DFT results

| compound | system | functional | remark | result |
|---|---|---|---|---|
| pristine amorphous HfO2 | reaction Ru(EtCp)2 → Ru(EtCp)* + EtCp* (Ru(EtCp)2 = bis(ethylcyclopentadienyl)ruthenium), supercell area 1.19 nm², p_gas = 10 Pa | transition-state theory on rev-vdW-DF2//r2SCAN+rVV10 | this method missed its lab check on sticking probabilities; a lower path may exist; crowded by its periodic images; one patch of a glass that a learned potential made | Arrhenius activation energy of the surface reaction starting from the adsorbed state at 250 °C 2.41 eV; log10 of the rate constant from the adsorbed state in s⁻¹ at 250 °C -10.0; log10 of the forward rate per site in s⁻¹ at 250 °C, ignoring the reverse reaction -12.6 |
| bare Cu(110) | reaction MoCl5 → MoCl5* (between the inhibitors) at a full inhibitor layer of aniline (bound by aniline → C6H6N* + ½ H2; 3.7 per nm²), 1.08 nm² cell, gas at 10 Pa | transition-state theory on r2SCAN+rVV10 | not checked against measurements; each molecule is taken to wait as the bound ion; from a constrained structure, not a true saddle; the adsorbed precursor is ionized, so this holds only at about one per cell; the product can fall back, so it assumes a further step that takes 1 s; the top may be a constrained point on the way into the layer; with estimated vibrations | log10 of the site-normalised net rate (s⁻¹) at 250 °C, parallel reactions not considered 1.8; log10 of the site-normalised net rate (s⁻¹) at 400 °C, parallel reactions not considered -1.1; log10 of the site-normalised net rate (s⁻¹) at 550 °C, parallel reactions not considered -3.5 |
| bare TiN(100) | reaction Mo(CO)6 → Mo(CO)5* + CO* at a full inhibitor layer of 1-hexyne (bound by BuCCH → C6H9* + ½ H2; 5.6 per nm²), less one molecule per cell,, 1.78 nm² cell | rev-vdW-DF2//r2SCAN+rVV10 | not checked against measurements; from a constrained structure, not a true saddle | energy of the transition state with respect to the separated reactants 1.07 eV; barrier height measured from the adsorbed state 1.58 eV; TS energy on the inhibited surface relative to that on the uninhibited surface, each at its best site 1.64 eV |
| α-cristobalite SiO2(101) with 4.9 Si-H per nm² | reaction Si-H* + RuO4 → Si-(RuO4·H)*, 1.63 nm² cell | optB88-vdW//r2SCAN+rVV10 | not checked against measurements | reaction energy with the products still adsorbed, referenced to the separated reactants -2.87 eV |
| clean W(110) surface | reaction [C4H9S]* + Zr(NMe2)4 → NMe2* + [C4H9S]Zr(NMe2)3 (Zr(NMe2)4 = tetrakis(dimethylamido)zirconium) at a full inhibitor layer of butanethiol (bound by BuSH → C4H9S* + ½ H2; 6.1 per nm²), less one molecule per cell,, 1.48 nm² periodic slab model | optB88-vdW//r2SCAN+rVV10 | not checked against measurements; from a constrained structure, not a true saddle; the reference layer relaxed to a lower form | energy of the transition state with respect to the separated reactants 4.67 eV; barrier height measured from the adsorbed state 5.57 eV |
| clean Ru(0001) surface | reaction C8H17S* → C8H17* + S* at a full inhibitor layer of 1-octanethiol (bound by OctSH → C8H17S* + ½ H2; 5.7 per nm²), 1.57 nm² periodic slab model | optB88-vdW//r2SCAN+rVV10 | r2SCAN+rVV10 missed its lab check on layers' densities and losses; the products may lie far above their lowest places | energy change of reaction, with the products still adsorbed 0.37 eV |
| β-Si3N4(0001) with 6.0 OH and 6.0 NH per nm², carrying the product of O-H* + Ru(acac)2(CO)2 → O-Ru(acac)(CO)2* + Hacac | reaction Ru(acac)(CO)2* + H2 → RuH(CO)2* + Hacac, 1.50 nm² periodic slab model | r2SCAN+rVV10 | the precursor's own reaction is doubtful; the slab has a lower form | partial charge of the reacting Ru atom at the transition state from Bader analysis 1.22 e |
| OH-terminated amorphous Al2O3 (7.2 OH nm⁻²) | bis(acetylacetonato)dioxomolybdenum adsorbed on a full inhibitor layer of bis(dimethylamino)dimethylsilane (bound by SiMe2(NMe2)2 + H* → SiC4H12N* + C2H7N; 1.8 per nm²), less one molecule per cell,, 1.11 nm² periodic slab model | transition-state theory on HSE06-D3(BJ)//r2SCAN+rVV10 | not checked against measurements; crowded by its periodic images; one patch of a glass that a learned potential made; the slab has a lower form; with estimated vibrations | k_B T² d ln k_des/dT for molecular desorption at 250 °C 1.95 eV; log10 of the rate coefficient for molecular desorption in s⁻¹ at 150 °C -1.8; log10 of the rate coefficient for molecular desorption in s⁻¹ at 250 °C 2.7; log10 of the rate coefficient for molecular desorption in s⁻¹ at 350 °C 5.7 |